Simulation summary

Calculations on elpasolite Cs2KAlF6 with DFT (r2SCAN) yield a theoretical band gap of 7.97 eV.